DFT results

1. alpha-quartz GeO2 [P3_121], Hf-on-Ge substitution (HfGe), charge +1, spin 1/2, about C1 symmetry, nucleus: Ge with 4 O at 1.72 to 1.74 Å, 4.33 Å from the atom with the most spin: r2SCAN on HSE06 geometries (remark: the isotropic part lacks core polarization) isotropic ⁷³Ge hyperfine constant 2.67 MHz, ⁷³Ge dipolar hyperfine constant T (A∥ = a_iso + 2T) -0.04 MHz
2. diamond-cubic Ge [Fd-3m], N on Ge's site next to interstitial O, at the measured lattice, charge 0, spin 1/2, about C1 symmetry, nucleus: Ge with 3 Ge at 2.45 Å, with the most spin: DFT-HSE06 (remark: the isotropic part lacks core polarization) isotropic ⁷³Ge hyperfine constant -189 MHz, ⁷³Ge dipolar hyperfine constant T (A∥ = a_iso + 2T) -22.4 MHz